crystal; symmetry; functional; result
cubic F3MnRb; -; HSEsol; magnetic moment 0.0 μB/atom
Mn2PdSSe2; P3m1; DFT (LDA); "density of states within about 0.2 eV of the Fermi level 0.508 states/eV per atom; spin polarisation near the Fermi level 12.13 %; largest spin moment on one atom 3.732 μB"